Simulation summary

When Nb3Ru4Al (R-3m) (on the lattice of Nb3Ru4In) is calculated with DFT (PBEsol) (remark: doubtful: the average over energy may be far from the value at the Fermi level itself, and can even change the other way), the density of electronic states g(E) within roughly 0.2 eV on either side of the Fermi level is 1.011 states/eV per atom. We ran LDA (VWN) on Al₃CoW₂ (R3̄m) (ε_biax = -1.5% in the (0001) plane) and found that its density of electronic states g(E) within roughly 0.2 eV on either side of the Fermi level is 0.303 states/eV per atom.